Simulation summary

r2SCAN+rVV10 with HSE06 band edges run on SrIn2O4(100) on top of ScAl3N4(010) [wurtzite (11-20)] finished: valence band discontinuity ΔE_v (positive if higher in SrIn2O4) = -0.931 eV, conduction band discontinuity ΔE_c (positive if higher in SrIn2O4) = -2.48 eV
r2SCAN+rVV10 with HSE06 band edges run on SrSe(100) on top of cubic ZnS(100) finished: valence band discontinuity ΔE_v (positive if higher in SrSe) = 0.252 eV, conduction band discontinuity ΔE_c (positive if higher in SrSe) = -0.213 eV
r2SCAN+rVV10 with HSE06 band edges run on PdAs2(100)/ZnGa2Te4(100) interface (remark: this method failed a lab check: a barrier's change between two metals on one substrate) finished: Schottky barrier Φ_n = 1.04 eV, Schottky barrier Φ_p = 0.504 eV
r2SCAN+rVV10 run on CsF(100) deposited on BaSe3(100) finished: work of interfacial separation = 0.163 J m-2, minimum interfacial distance = 3.18 Å, interface dipole = -0.159 eV
r2SCAN+rVV10 run on MgWO4(010) deposited on Ca3SnO(100) finished: work of interfacial separation = 1.08 J m-2, minimum interfacial distance = 2.01 Å, interface dipole = 1.44 eV
r2SCAN+rVV10 run on MgAl2S4 on ZrS3 finished: interlayer adhesion energy = 14.2 meV/Å^2, interlayer distance = 3.42 Å, interface dipole = -0.0342 eV
r2SCAN+rVV10 with HSE06 band edges run on ML TiS3/Rh(100) interface (remark: the sheet didn't stay whole; this method failed a lab check: a barrier's change between two contacts, against spectra) finished: Schottky barrier Φ_n = 0.223 eV, Schottky barrier Φ_p = 0.893 eV
r2SCAN+rVV10 run on monoclinic ordered GeTe0.75Se0.25 (P2/c) finished: E_f = -0.05 eV/atom
r2SCAN+rVV10 with HSE06 band edges run on Si(110) on top of YAlO3(001) finished: valence band discontinuity ΔE_v (positive if higher in Si) = 4.53 eV, conduction band discontinuity ΔE_c (positive if higher in Si) = -1.71 eV
r²SCAN run on tetragonal Tc-Co-In compound TcCoIn (I4mm), (102) slab finished: E_surf = 1.46 J m-2
r2SCAN+rVV10 with HSE06 band edges run on Pm-3m CsCl(110) on Cmcm AgCuS(010) finished: valence band discontinuity ΔE_v (positive if higher in CsCl) = -1.25 eV, conduction band discontinuity ΔE_c (positive if higher in CsCl) = 4.21 eV
r2SCAN+rVV10 run on Sb(0001) deposited on La2Zr2O7(110) (remark: this method failed a lab check: work of separation) finished: work of interfacial separation = 0.279 J m-2
r2SCAN+rVV10 run on Nb(110) deposited on α-W(110) finished: work of interfacial separation = 6.61 J m-2, minimum interfacial distance = 2.82 Å, work function difference (Nb minus W) = -0.172 eV
r2SCAN+rVV10 run on Ag(100) deposited on Pb2ZrTiO6(110) [perovskite (100)] finished: minimum interfacial distance = 2.42 Å, interface dipole = 1.19 eV
r2SCAN+rVV10 with HSE06 band edges run on Pm-3m AuZn(110) on Pm-3m RbHgF3(110) (remark: this method failed a lab check: a barrier's change between two metals on one substrate) finished: Schottky barrier Φ_n = 0.313 eV, Schottky barrier Φ_p = 1.91 eV
r2SCAN+rVV10 run on Th2N2Te(102) deposited on NaCl(100) finished: work of interfacial separation = 0.665 J m-2, minimum interfacial distance = 2.42 Å, interface dipole = 0.437 eV
r²SCAN run on pyrochlore Y2Hf2O7 (Fd-3m) finished: shear modulus μ = 103 GPa, elastic modulus (E) = 260 GPa
r2SCAN+rVV10 run on F-43m ZnS(100) on Cmc21 Rb2Se3(010) finished: work of interfacial separation = 0.588 J m-2, minimum interfacial distance = 2.39 Å, interface dipole = 1.69 eV
r2SCAN+rVV10 run on P-3m1 Ac2O3(0001) on R-3c Al2O3(0001) finished: work of interfacial separation = 2.18 J m-2, minimum interfacial distance = 1.76 Å, interface dipole = -0.737 eV
r2SCAN+rVV10 run on In(001) deposited on PdSi(101), fit 4 finished: work of interfacial separation = 1.83 J m-2, minimum interfacial distance = 2.72 Å, work function difference (In minus PdSi) = -0.706 eV
r2SCAN+rVV10 run on Ag(111) coating on rutile-type SiO2(110) finished: interfacial distance = 2.22 Å
r2SCAN+rVV10 run on ilmenite-type CaSnO3(0001) deposited on GeSb2Te4(0001) finished: work of interfacial separation = 0.340 J m-2, minimum interfacial distance = 3.36 Å, interface dipole = -0.636 eV
r2SCAN+rVV10 run on Pm-3m HfRu(111) on P63/mmc BaAgP(0001) (remark: this method failed a lab check: work of separation) finished: work of interfacial separation = 2.15 J m-2
r2SCAN+rVV10 run on NaMgF3(010) deposited on HfO2(011) (Pbca), fit 2 finished: work of interfacial separation = 1.48 J m-2, minimum interfacial distance = 1.98 Å, interface dipole = -0.662 eV